Calculated properties

| Compound | Space group | Method | Relative contribution of phonon coherences to the lattice thermal conductivity at 300 K (BTE, r2SCAN+U) [%] | Mean fractional linewidth ⟨Γ/ω⟩ at T = 300 K from the r2SCAN+U phonon Boltzmann equation [%] |
|---|---|---|---|---|
| perovskite YTiO3 | Pnma, orthorhombic | Boltzmann equation in r2SCAN+U | 8.67 | 1.95 |
| NaV3O5(PO4)2 | Pna2_1, orthorhombic | Boltzmann equation in r2SCAN+U | 51.00 | 3.21 |